Simulation summary

At the LDA level, Ti4Ni3 in R-3 shows a density of electronic states g(E) within roughly 0.4 eV on either side of the Fermi level of 1.313 states/eV per atom.

According to PBEsol, a (10-10)-oriented surface of Pd4Cu3Ga2 in P-3m1 (14.5 Å thin film) has a surface energy σ of 1.75 J m-2.

According to HSE06, Br on the O site in LiNbO3-type MgTiO3 in R3c (1 out of 24) has a lattice parameter a of 5.122 Å, a cell parameter along the c axis of 14.03 Å, an average distance from the impurity site to the 4 nearest atoms of 2.428 Å and a lattice volume change on a per-atom basis of 5.633 %.

At the r2SCAN+D3(BJ)-ATM level, Ta on the Zr site (site 1 of 2) in Zr4ZnGaC2 in P-6m2 (1 out of 16) shows an energy of substitution of 0.11 eV.

According to LDA, YIrZn in Cmcm has a density of electronic states g(E) within roughly 0.2 eV on either side of the Fermi level of 0.481 states/eV per atom.

According to HSE06, B on the Si site in K3SiTe3 in C2/m (1 out of 4) has a calculated largest energy gap near the Fermi level of 1.345 eV, a calculated electronic gap between occupied and empty levels of 1.135 eV, a total spin magnetic moment of the cell of 1 μB and a maximum site-projected spin moment of 0.173 μB.

At the PET-OMAD-S (machine-learned potential) level, ordered Mg0.5Hg0.5Te in Pmn21 shows a K_0 of 37 GPa.

According to AM05, a neutral Rb vacancy (site 3 of 3) in Rb3KCu2P2 in Pm (pure-element reservoirs, 32-atom supercell) (remark: doubtful: it includes the strain energy of another functional's geometry) has a formation enthalpy of 0.89 eV.

At the rMS-RPBEl level, Cr on the Au site in A15 Ta3Au (1 out of 8) shows a density of electronic states g(E) within roughly 0.4 eV on either side of the Fermi level of 0.995 states/eV per atom.

According to AK13, S on the Te site (next to 3 Ga) in InGa3Se4Te2 in Cm (doped with 8.33% sulfur) has a calculated largest energy gap near the Fermi level of 1.611 eV and a calculated electronic gap between occupied and empty levels of 1.611 eV.

At the PET-MAD-S 1.6 (machine-learned potential) level, a (1 0 0)-oriented surface of Pt2Ag in P21/m (8.1 Å thin film) shows a surface energy σ of 1.45 J m-2.

According to r²SCAN, a neutral S vacancy (site 2 of 4) in LiMoS2 in P-1 (pure-element reservoirs, 32-atom supercell) has a formation enthalpy of 4.03 eV.

At the HISS level, an isolated sheet of SiTe in R-3m (number of layers: 1) shows a calculated electronic band gap of 0.00 eV. In the lab, bulk SiTe (amorphous) shows an optical gap of 1.24 eV (mobility edge to mobility edge transition, pump-probe reflectivity).

According to v2-sregTM, a (10-10) film of Ca6AuSb2 (about 14 Å thick (on the ordered crystal's own axes), with Ba for the outermost Ca) has a work function φ of 1.97 eV.

At the MACE-MPA-0 (machine-learned potential) level, Ti2TaZn in P4/mmm shows a lowest ω_opt(Γ) (< 0 if imaginary) of 129.7 1/cm.

At the HSE06 level, a (100)-oriented slab of Ag4Al3 (t_film ≈ 11 Å, surface ∥ parent {211}_cubic) (remark: doubtful) shows a density of electronic states g(E) within roughly 0.2 eV on either side of the Fermi level of 0.372 states/eV per atom.

According to SCAN+rVV10, a (0 1 0)-oriented surface of CsClF2 in Pnnm (7.6 Å thin film) has an ionization energy of 7.18 eV.

At the HSE12s level, La8SnSb3Te4 in R-3m shows a density of electronic states g(E) within roughly 0.4 eV on either side of the Fermi level of 0.326 states/eV per atom.

According to PBEsol, W on the vanadium site (site 1 of 3) in TiTa2V3C3 in P3m1 (1 out of 12) has an energy of substitution of 0.28 eV.

At the PBEsol level, Mn on the Co site in TiRhCoIn in I-4m2 (1 out of 8) shows an energy of substitution of 0.37 eV.

According to rev-vdW-DF2, ZrTaAu8 in Cmmm has a volume per atom of 17.9 A^3/atom.

According to PBEsol, a (10-10)-oriented surface of Mn3Cu4Ge2 in P-62m (12.0 Å thin film) has a surface energy σ of 1.50 J m-2.

According to HSE06, a (0 1 0)-oriented surface of GaO in Immm (6.0 Å thin film) has a calculated electronic band gap of 3.17 eV.

At the r²SCAN level, a neutral Se vacancy in RbVSe2 in Fddd (pure-element reservoirs, 32-atom supercell) (remark: doubtful: the cell isn't fully relaxed) shows a formation enthalpy of 3.10 eV.

At the PBEsol level, a neutral Pd vacancy (site 2 of 3) in La2Pd4InGe3 in P-4m2 (pure-element reservoirs, 30-atom supercell) shows a formation enthalpy of 1.81 eV.

According to PBEsol, CdHg4Te5 in I-4m2 has a calculated electronic gap between occupied and empty levels of 0.020 eV.

According to SevenNet-l3i5+D3(BJ) (machine-learned potential), Te on the Sb site (8-fold site) in NaInSb in P1 (1 out of 12) (remark: doubtful) has an energy of substitution of -0.81 eV.

According to HSE03, rock-salt TiN has a density of electronic states g(E) within roughly 0.4 eV on either side of the Fermi level of 0.342 states/eV per atom.

According to WC, a (100)-oriented slab of LaAuGaAl2 (t_film ≈ 9 Å, surface ∥ parent {100}_tet, Sn replacing the outermost Al) has a density of electronic states g(E) within roughly 0.2 eV on either side of the Fermi level of 0.432 states/eV per atom.

At the vdW-DF2 level, a (100)-oriented slab of HfGe2BiO8 (~10 Å thick) shows a calculated electronic band gap of 0.00 eV.

According to r²SCAN, a neutral Y vacancy in LaYAl2O6 in Imm2 (40 atoms/cell) has a calculated largest energy gap near the Fermi level of 4.615 eV and a calculated electronic gap between occupied and empty levels of 0.000 eV.

At the BEEF-vdW level, Ti3Se3S2Te in Cm shows a calculated electronic band gap of 0.00 eV.